[r²SCAN] Si(110) surface (Ia-3, cubic), d_slab = 9.3 Å, hydrogen termination: z_max − z_min of the non-H nuclei in the slab = 9.099 Å, d_min (non-H atoms only) = 2.301 Å
[r²SCAN] wurtzite SiGe (P63mc), (10-10) surface, 6.8 Å film, hydrogen-capped: z_max − z_min of the non-H nuclei in the slab = 4.437 Å, d_min (non-H atoms only) = 2.385 Å
[GGA-PBEsol] hexagonal-diamond Ge(10-10) surface, d_slab = 6.9 Å, hydrogen termination: z_max − z_min of the non-H nuclei in the slab = 4.529 Å, d_min (non-H atoms only) = 2.443 Å